DFT results

According to LAK on r2SCAN geometries, a Zn atom (neighbours O at 1.91, 1.96 and 2.07 Å; H at 1.59 Å; nearest metal Zn at 2.85 Å; 1.59 Å from the defect) at an O vacancy holding one H (charge -1; as H on metal; the missing O was bonded to 1 Ga and 2 Zn; nearest metals Zn at 1.6 Å, Ga at 1.7 Å, Zn at 2.1 Å, Zn at 2.8 Å and Zn at 3.7 Å) in a-InGaZnO4 at a low density of 5.24 g/cm³ (remark: such values missed their lab check; a learned potential made the glass; it may ionize in a larger cell; metals trap two of the electrons, and in HSE06 such forms are almost never as stable as charge +1) has a ⁶⁷Zn NMR quadrupolar coupling parameter C_Q of 21.7 MHz and an EFG tensor asymmetry of 0.11.